Formula  System  Method  Remark  Log10 of the rate constant of the reaction from the adsorbed state in s⁻¹ (400 °C)
SiOCH, modeled as methylated amorphous SiO2 with 2.8 Si-CH3 and 1.4 OH per nm²  reaction [C2H3O2]* + MoO2Cl2 → Cl* + [C2H3O2]MoO2Cl at a full inhibitor layer of acetic acid (bound by AcOH + OH* → C2H3O2* + H2O; 0.7 per nm²), 1.45 nm² cell, gas at 10 Pa  transition-state theory on rev-vdW-DF2//r²SCAN+rVV10  not checked against measurements; an unconfirmed saddle; one patch of a glass that a learned potential made; the slab may have a lower form; with estimated vibrations  3.3